DFT results

m-HfO<sub>2</sub>, (H<sub>i</sub> + S<sub>O</sub>) complex, charge -1, on the O site with 3 Hf at 2.04 to 2.14 Å, atom: S with 5 Hf at 2.38 to 3.14 Å and 9 O at 2.62 to 3.07 Å, part of the defect; PBEsol ΔSCF on r²SCAN geometries (remark: such values missed their lab check, which had only other elements); S 2p BE shift referenced to the sulfur-on-oxygen defect with charge 0 -0.18 eV
2H-S<sub>2</sub>W, Cl<sub>S</sub> center, 2H polytype, at the measured lattice, charge +1, atom: S with 3 W at 2.40 Å, 3.2 Å from the defect; HSE06 ΔSCF on r²SCAN geometries (remark: such values missed their lab check, which had only other elements); S 2p core-electron binding energy shift (ΔCEBE) relative to the pristine lattice 0.55 eV